First-principles data

| Crystal | System | Theory | Remark | Energy of the conduction valley at 0.33 of the way from Γ to Z relative to the band edge (undoped host) [eV] | Change on doping in the energy of the conduction valley at 0.33 of the way from Γ to Z relative to the band edge [eV] |
|---|---|---|---|---|---|
| Te-substituted Si3Ge (P-4m2, 1.04% of Si atoms replaced, dopant density 3.8×10²⁰ cm⁻³) | chemically ordered alloy, supercell of neutral dopants, mm2 dopant site with 2 Si and 2 Ge nearest neighbors, lattice constants from undoped r2SCAN, SOC not included | r2SCAN | not checked against measurements; another form is close in energy, and other methods may prefer it | 0.189 | -0.048 |